1. tetragonal TiTaCo$_2$Al$_4$ (space group P4mm), neutral vacancy on the titanium sublattice (V$_{\mathrm{Ti}}$), 32-atom cell, μ$_i$ = μ$_i$(pure element): r2SCAN defect formation enthalpy ΔH$_f$ 3.11 eV
2. chalcopyrite silver aluminum diselenide: revPBE0 theoretical maximum gap around the Fermi energy 3.052 eV, theoretical occupied-unoccupied gap 3.052 eV [expt.: band gap = 2.55 eV (chalcopyrite)]
3. hexagonal niobium(IV) telluride (space group P$\bar{6}$m2), isolated sheet, 3 layers thick: HSE06+D3(BJ) theoretical band gap 0.00 eV [expt.: bulk NbTe2 (C2/m): band gap = 0 eV (a metal, no gap)]
4. monoclinic Sr$_4$SiGeO$_8$ (space group Pc): LDA (remark: doubtful: it includes the strain energy of another functional's geometry) E$_{form}$ -3.12 eV per atom
5. rhombohedral LiIrPb$_2$O$_6$ (space group R3): r2SCAN lattice constant a 5.587 Å, c-axis length 13.94 Å
6. Y2NCl3 (space group Pbcn), neutral N vacancy, 24-atom cell: r2SCAN+rVV10 net μ$_{spin}$ per cell 1 Bohr magnetons, maximum local spin moment 0.102 Bohr magnetons
7. cubic IrNi$_7$ (space group Fm$\bar{3}$m), iridium-site indium (In$_{\mathrm{Ir}}$), substituted fraction x = 1/4: PBEsol (remark: doubtful) net μ$_{spin}$ per cell 18.56 Bohr magnetons
8. monoclinic Na$_3$HS$_2$O$_8$ (space group P2$_1$/c), oxygen-site nitrogen (N$_{\mathrm{O}}$) (site 2 of 8), substituted fraction x = 1/32: DD-RSH-CAM (remark: doubtful) theoretical maximum gap around the Fermi energy 7.485 eV
9. tetragonal La$_2$PdAgSb$_4$ (space group P$\bar{4}$m2): r2SCAN-L electronic density of states near the Fermi level (within about 0.4 eV) 0.549 states/eV per atom
10. ZrGa2 (space group Cmmm), (010) surface, 19.2 Å film: PBEsol electronic density of states near the Fermi level (within about 0.2 eV) 0.370 states/eV per atom
11. hexagonal DyCuSn (space group P6$_3$mc): HSE06 electronic density of states near the Fermi level (within about 0.2 eV) 0.116 states/eV per atom, spin polarisation in the vicinity of the Fermi level 39.08 %, maximum local spin moment 5.051 Bohr magnetons
12. hexagonal zinc telluride (space group P6$_4$22), zinc-site tin (Sn$_{\mathrm{Zn}}$), substituted fraction x = 1/12: SevenNet-0 (machine-learned potential) substitutional energy 0.18 eV
13. trigonal SrRuCoO$_6$ (space group P312), neutral strontium interstitial (Sr$_{\mathrm{i}}$), calculated in a cell of 27 atoms: PBEsol net μ$_{spin}$ per cell 3 Bohr magnetons, maximum local spin moment 0.996 Bohr magnetons
14. tetragonal La$_2$Ni$_4$AlP$_3$ (space group P$\bar{4}$m2), aluminum-site zinc (Zn$_{\mathrm{Al}}$), substituted fraction x = 1/4: r2SCAN lattice constant a 4.031 Å, c-axis length 9.611 Å, average distance from the dopant site to its 4 nearest neighbors 2.378 Å, ΔV$_{atom}$/V$_{atom}$ -0.068 %
15. (10$\bar{1}$0) hexagonal Y$_2$RuFe$_3$ surface (space group P6$_3$/mmc), thickness t = 8.7 Å: HSE06 total magnetic moment per atom 1.31 μB/atom
16. orthorhombic ScIn$_2$S$_4$ (space group Imma), neutral scandium-on-indium antisite (Sc$_{\mathrm{In}}$) (4-fold site), 28-atom cell, μ$_i$ = μ$_i$(pure element): LDA (remark: doubtful: it includes the strain energy of another functional's geometry) defect formation enthalpy ΔH$_f$ -2.71 eV